Simulation summary

With r2SCAN+rVV10, we obtain for the reaction Ru(dmpd)* + H2 → RuH(dmpd)* + H* (with that H on an atom that held the fragment) on amorphous SiO2 with 4.1 OH per nm², carrying the product of O-H* + Ru(dmpd)2 → O-Ru(dmpd)* + Hdmpd (1.45 nm² supercell) (remark: one patch of a glass that a learned potential made; the precursor's own reaction is doubtful; the slab has a lower form) a H–O separation at the saddle point for the bond that forms of 1.27 Å, a Ru–H separation at the saddle point for the bond that forms of 1.76 Å, a transition-state distance of the cleaved H-H bond of 1.03 Å and a minimum possible magnitude of the transition state's imaginary frequency of 866 cm^-1.